Calculated properties

rocksalt silver bromide was studied in r2SCAN+D4, where its bulk modulus equals 48 GPa. Measurements on it find a bulk modulus of 40.8 GPa (single crystal, 298 K, from single-crystal elastic constants).
PbHfO3 [Pbam] was studied in RPBE, where its ε_s equals 139.0. As measured, PbHfO3 (Pbam) has a static permittivity of 390 (300 K, at 100 kHz).
Within B3LYP, orthorhombic YF3 [Pnma] is found to have a calculated direct band gap of 10.11 eV.
trirutile magnesium tantalate was studied in r2SCAN0, where its ε_s equals 28.5. As measured, MgTa2O6 (P42/mnm) has a static permittivity of 30.3 (ceramic, at microwave frequencies).